First-principles data

[RPBE//rev-vdW-DF2] Ir(hfac)(CO)2 adsorbed on Ir(211) precovered with 5.5 O per nm², 1.82 nm² cell, hfac: hexafluoroacetylacetonate (remark: the same calculation in rev-vdW-DF2 missed its lab check on clean surfaces; the layer rearranges into a higher form than its reference, and a lower one may exist; an adsorbed state may be short-lived; the search may have missed a lower arrangement of the layer): weakening of adsorption relative to the clean surface (positive if weaker) = 3.08 eV
[DFT-r2SCAN] Ni at the Ru(0001)/Ti(0001) coincidence interface, substituting on the most compressed Ru site, one solute atom per 1.01 nm², matched at 16:13 surface cells, rotated by 13.9°, Ti strained by 2.2% and 2.2% (remark: not checked against measurements; an idealized interface, with no sites tried inside the Ti): segregation energy relative to a substitutional site in bulk Ru (negative = favorable segregation) = -0.24 eV
[DFT-r2SCAN] amorphous In-Ga-Zn oxide (In:Ga:Zn = 1:3:6), O atom (bonded to 1 Ga and 2 Zn; 3.19 Å from the defect) at an O vacancy holding one H (charge +1; as H on metal; the missing O was bonded to 1 Ga and 2 Zn; nearest metals Zn at 1.8 Å, Ga at 1.8 Å, Ga at 2.8 Å, Zn at 2.9 Å and Zn at 3.4 Å) (remark: not checked against measurements; a learned potential made the glass; without the cell's charged background, about 0.2 eV higher per unit of positive charge; with the core hole its sign may differ): O 1s XPS binding energy shift (initial-state approximation) referenced to the mean of all O sites in the defect-free film = -0.36 eV, defect-induced initial-state shift in the O 1s binding energy of the same atom = 0.08 eV
[HSE06 on r²SCAN geometries] amorphous Ga2O3, O atom (bonded to 3 Ga; 2.56 Å from the defect) at an O vacancy holding one H (charge +1; as H on metal; the missing O was bonded to 3 Ga; nearest metals Ga at 1.9 Å, Ga at 2.0 Å, Ga at 2.4 Å, Ga at 2.8 Å and Ga at 3.6 Å) (remark: such values missed their lab check; a learned potential made the glass): ¹⁷O quadrupole coupling constant (C_Q) = 6.64 MHz
[r²SCAN+rVV10] orthorhombic antimony selenide (Pnma), antimony-site cadmium, on the 4c site with 6 Se neighbours at a mean 2.95 Å: shortest Cd–Se separation, defect charge +1 = 2.68 angstrom, cadmium displacement from the lattice site in the +1 charge state = 0.79 angstrom, shortest Cd–Se separation, defect charge -1 = 2.67 angstrom, cadmium displacement from the lattice site in the -1 charge state = 0.63 angstrom
[LC-ωPBE-D3(BJ)/SMD//B3LYP-D4 with no outer waters] aqueous conversion of [Cr(C6H5O7)(OH)(H2O)2]⁻ (octahedral, quartet, ligand bound by 1 alcohol O and 2 carboxyl O, protonated at carboxyl O) to [Cr(C6H4O7)(H2O)3]⁻ (octahedral, quartet, ligand bound by 1 alcohol O and 2 carboxyl O), balanced by liquid water; ligand, in any protonation state: citrate (remark: not checked against measurements): Gibbs energy change under standard-state conditions at 25 °C = 19.7 kJ/mol
[LAK on r²SCAN geometries] amorphous oxide of In and Ga in the atomic ratio 1:2, In atom (neighbours O at 2.09, 2.12, 2.13, 2.26, 2.35 and 2.62 Å; nearest metal Ga at 3.10 Å; 5.3 Å from the defect) at an O vacancy (charge +1; the missing O was bonded to 1 In and 2 Ga; nearest metals Ga at 2.0 Å, In at 2.0 Å, Ga at 2.5 Å, Ga at 3.0 Å and Ga at 3.4 Å) (remark: a learned potential made the glass; this form is never the stable one in HSE06): s-like net spin within the atom's PAW radius = 0.003 electrons, p-electron spin moment of the atom within its PAW sphere = 0.001 electrons, local d spin magnetization in the PAW sphere = 0.000 electrons
[harmonic transition-state theory on r²SCAN+rVV10//rev-vdW-DF2] Al(CH3CH(CH2)CH3)3* → Al(CH3CH(CH2)CH3)2* + CH3CH(CH2)CH3* on the mixed Al/Sc-terminated (111) surface of Al3Sc with 6.9 Cl/nm² preadsorbed, 2.03 nm² cell (remark: the same calculation in rev-vdW-DF2 missed its lab check on clean surfaces' barriers; the layer rearranges into a higher form than its reference, and a lower one may exist; any barrier to entering the layer is left out; may be too fast, as any rise to the separated fragments isn't counted): log10 γ (reaction probability per gas-phase collision with the surface, no blocking by the layer, 300 °C) = -7.1
[DFT-HSE06] orthorhombic perovskite lead zirconate (Pbam), oxygen-site boron, on the 4f site with 2 Zr neighbours at a mean 2.05 Å (remark: this charge state isn't settled): shortest B–O separation, defect charge +5 = 1.37 angstrom, boron displacement from the lattice site in the +5 charge state = 2.39 angstrom, shortest B–Zr separation, defect charge -3 = 2.32 angstrom, boron displacement from the lattice site in the -3 charge state = 0.12 angstrom, shortest B–Zr separation, defect charge -5 = 2.35 angstrom, boron displacement from the lattice site in the -5 charge state = 0.10 angstrom
[r²SCAN+rVV10] β-ZrF4(100) decorated with a single ZrF4 unit, reaction Zr(OCH3)2* + F* + Si(CH3)3(OCH3)(g) → Zr(OCH3)3* + SiF(CH3)3(g) at the added Zr atom (originally bonded to 6 F), 1.54 nm² cell (remark: not checked against measurements): ligand-uptake reaction energy = -0.45 eV
[DFT-HSE06] ZrO2 (P42/nmc), Al on Zr's site (remark: the host's gap may be too narrow; not checked against measurements): (3+/+) level relative to the valence band maximum = 1.53 eV, (3+/+) level's depth below the conduction band minimum = 4.18 eV, (+/−) level relative to the valence band maximum = 1.56 eV, (+/−) level's depth below the conduction band minimum = 4.14 eV
[rev-vdW-DF2] adsorbate-free AlN(10-10), ordered monolayer of the carboxylic acid C19H38O2 (R-COOH → RCOO* + H*, R = octadecyl, H* on a surface anion), 4.32 molecules per nm², 2 per cell (remark: this kind of calculation missed its lab check; such changes were mostly too negative): ΔWF upon coating (vacuum-level offset, band bending not included) = -0.65 eV
[LC-ωPBE-D3(BJ)/SMD//B3LYP-D4] the aqueous cleavage of the Si-Si bond of Si(SiH3)2F-SiH3 (a cluster model of silicon) by water (helped by H3PO4), 3 further explicit waters, etchant at 1 mol/L, associative path (remark: this method missed its lab check): relative Gibbs energy of the post-reaction complex (25 °C, separated reactants as zero) = -53.5 kJ/mol
[r²SCAN+rVV10] non-crystalline La2O3, reaction La-O + HCl → La-Cl + H-O of one molecule with one La-O bond, at one 2.33 Å bond picked for a low transition state, with the attacked La bonded to 5 O, and the leaving O to 3 La at angles of 104° and 141° to the bond (remark: this method missed its lab check on reaction energies; a learned potential made the glass; other bonds change too; the search is unsure in glasses with a metal; the molecule falls apart with no barrier; the attacked bond doesn't fully break): energy change on reaction, starting from the free gas and the gas-free glass (negative when favoured) = -2.91 eV
[BEEF-vdW on rev-vdW-DF2 geometries] bare Ti(0001), ordered monolayer of the amine C18H39N (R-NH2 → RNH2*, R = octadecyl), 5.39 molecules per nm², 2 per cell (remark: not checked against measurements; r2SCAN+rVV10's magnetism here may be an artefact): work function of the bare surface = 4.53 eV
[HISS] interstitial H near the h-BN/monolayer WSe2 interface, 0.5 Å into the monolayer WSe2 from interface 2, bonded to 1 N at charge +1, bonded to 1 B at charge -1 (remark: one site in one model; includes a wider rearrangement of the stack; not converged with the cell's size; the same calculation in HSE06 missed its lab check): ε(+1/-1) − E_VBM (monolayer WSe2) = 1.46 eV
[RPBE//rev-vdW-DF2] SiHCl3(ads) on (Co,Si)-terminated CoSi(100) with Cl preadsorbed at 8.5 nm⁻², 1.17 nm² cell (remark: the same calculation in rev-vdW-DF2 missed its lab check on clean surfaces; the surface itself rearranges; a pose with a barely broken bond is lower; an adsorbed state may be short-lived; it may split as it lands; it binds differently on the clean surface): weakening of adsorption relative to the clean surface (positive if weaker) = 0.20 eV
[r²SCAN+rVV10 on r²SCAN geometries] initially clean Si(100)-p(2×2) buckled-dimer surface with Cl at a coverage of 10.2 × 10¹⁴ cm⁻², one impact of a neutral 50 eV Ar atom, incident along the normal, aimed at a point 0.1 Å from the highest atom, which is Cl, on a line that passes 0.10 Å from Cl 1.0 Å above the top and 1.68 Å from Si at the top, slab at 0 K (remark: not checked against measurements; not converged with the k-mesh; a longer run might end differently; one trajectory, not a mean): total-energy difference, final state (relaxed slab, departed species at rest) minus initial state (undisturbed slab, free projectile) = 7.52 eV
[r²SCAN with half a core hole] amorphous Ga-Zn oxide (Ga:Zn = 1:2), O atom (neighbours Zn at 1.89 Å (which has 3 O), Zn at 1.98 Å (4 O), Zn at 2.08 Å (4 O), Zn at 2.12 Å (4 O)), defect-free, quenched sample 4, 1 eV broadening, energy scale calibrated to ZnO's measured peak (remark: not checked against measurements; a learned potential made the glass): O K-edge XANES peak height (absolute cross section, peak 1 of 4) = 1.11 Mb, oxygen K-edge photoabsorption cross section at peak 2 of 4 = 0.95 Mb, oxygen K-edge X-ray absorption cross section at peak 3 of 4 = 0.66 Mb, O K-edge absorption cross section at the 4th of 4 peaks = 0.57 Mb
[r²SCAN+rVV10] non-crystalline HfOF2, reaction Hf* + 4 F* + 4 HI(g) → Hf vacancy + HfI4(g) + 4 HF(g) at a top Hf atom (originally bonded to 6 F), 1.39 nm² cell (remark: this method missed its lab check on which materials etch; one site of one small amorphous model): overall reaction energy, normalized per atom removed = 4.26 eV
[rev-vdW-DF2] formation of AlCl2* and Cl* from AlCl3* on the Al/Co-terminated CoAl(110) slab at an initial coverage of 17.6 Co* per nm², 0.91 nm² cell (remark: this method missed its lab check on clean surfaces' barriers; no saddle was found on the path; the clean surface's value is doubtful; further bonds break past the saddle): peak energy shift ΔE_peak vs. the clean surface (proposed path, gas-referenced energies) = -0.40 eV
[DFT-r2SCAN] F at the Σ5 symmetric tilt grain boundary on the (310) plane with [001] tilt axis in fcc Au, one solute atom per 0.54 nm² (remark: only its sign was checked against measurements): Rice-Wang ΔW_sep per solute, no solute migration to a better surface site after cleavage (< 0 embrittling) = -0.23 eV, areal change in separation energy caused by the solute, with no solute rearrangement to other sites on the fracture surface = -0.07 J m⁻²
[optB88-vdW on rev-vdW-DF2 geometries] bare Cu(100), ordered monolayer of the carboxylic acid C7HF5O2 (R-COOH → RCOO* + ½ H2, R = pentafluorophenyl), 2.63 molecules per nm², 1 per cell (remark: this kind of calculation missed its lab check; such changes were mostly too negative; noisy by about 0.05 eV): change in work function after coating (Δφ) = 0.09 eV
[transition-state theory with Eckart tunneling on PW6B95-D3(BJ)//ωB97X-D3(BJ)] oxidative addition reaction Ir(CH2CHCH2)(CO)2 + SiH4 → IrH(CH2CHCH2)(SiH3)(CO)2 in the gas phase (remark: the same calculation in ωB97M-V missed its lab check on rates; overstated, as the saddle lies below the reactants; may be far slower at low pressure): log10 of the high-pressure-limit rate constant (cm³ molecule⁻¹ s⁻¹) at 100 °C = -13.3, log10 of the high-pressure-limit rate constant (cm³ molecule⁻¹ s⁻¹) at 200 °C = -13.2, log10 of the high-pressure-limit rate constant (cm³ molecule⁻¹ s⁻¹) at 300 °C = -13.1, log10 of the high-pressure-limit rate constant (cm³ molecule⁻¹ s⁻¹) at 400 °C = -12.9
[DFT-r2SCAN] α-alumina, aluminum-site bismuth, net spin 1 μB at charge -1 and 0 μB at charge -2 (remark: such values missed their lab check): FWHM at 0 K of the luminescence from hole capture by a centre of charge -2 = 0.67 eV
[ωB97X-D3(BJ)] gaseous MoCl5(NiPr2)⁺, doublet, rearranged, cation of: pentachloro(diisopropylamido)molybdenum (remark: the ion is at best metastable): E_ZPE = 5.626 eV
[DFT-r2SCAN] V_O near the a-SiO2/β-Ga2O3(-201) interface, 1.2 Å into the β-Ga2O3 from interface 2, at a site bonded to 3 Ga + 1 Si (remark: one site in one model; a metastable level in HSE06; the same calculation in HSE06 missed its lab check): (+1/0) CTL referenced to the VBM of β-Ga2O3 = 2.04 eV
[LC-ωPBE-D3(BJ)/SMD//B3LYP-D4] aqueous-phase reaction of H3PO4, aided by H3O⁺, with the silicon nitride model compound Si(NHSiH3)F2-NHSiH3 to break the Si–N bond, 3 further explicit waters, etchant at 1 mol/L, its parts already together, associative path (remark: this method missed its lab check; the vibrations don't confirm a saddle): ΔG_TS2 relative to the free reactants (Si-N breaking, T = 25 °C) = 16.0 kJ/mol
[r²SCAN+rVV10] pristine GaN (10-10) facet, C atom (bonded to 3 H and C; one of 2 alike) of intact adsorbed AlMe2(OiPr), coverage 1.01 per nm² (remark: at best metastable, as a reacted form is lower): bonded C–H distance = 1.09 angstrom, carbon–carbon bond length = 1.51 angstrom, vertical offset Δz from the highest non-H atom of the pre-adsorption surface = 3.1 angstrom
[DFT-r2SCAN] magnesium oxide (Fm-3m), oxygen-site carbon, net spin 2 μB at charge 0 and 1 μB at charge -1: ΔQ (0/-1) = 1.37 amu^½ Å, maximum ionic displacement between the 0 and -1 charge states = 0.10 angstrom
[PBEsol on rescaled r²SCAN geometries] tantalum nitride (Fm-3m), freestanding 1.87 nm thick membrane with (110) surface orientation, made, 12 atomic layers (remark: not checked against measurements): energy ΔE above the bulk crystalline phase (T = 0 K) = 0.144 eV per atom, excess energy normalized by the nominal surface area at 0 K = 2.04 J m⁻²
[DD-RSH-CAM] rhombohedral bismuth selenide (R-3m), selenium-site iodine, on the 6c site with 3 Bi neighbours at a mean 2.85 Å (remark: a further charge may be stable; this method missed its lab check): maximum stable charge state, q_max = 1 e, lowest thermodynamically stable charge state = 0.00 e